Q: What does DFT-r2SCAN give for HgK2GeTe4 (No. 121)?
A: The bulk modulus is 19 GPa.

Task: estimate the r2SCAN+rVV10 result for Tb5S7 (C2/m).
Answer: bulk modulus 87 GPa